First-principles data

DD-PBE0 on HSE06 geometries run on zinc-blende GaAs in F-43m, Se on As's site next to interstitial H, charge +1, spin 1/2, about C3v symmetry, nucleus: As with 4 Ga at 2.42 to 2.45 Å, 4.61 Å from the atom with the most spin, mean of 3 alike (remark: this charge is never the stable one) finished: quadrupole coupling constant e²qQ/h of ⁷⁵As = -10.0 MHz, net unpaired spin inside the atomic Voronoi polyhedron = 0.036 electrons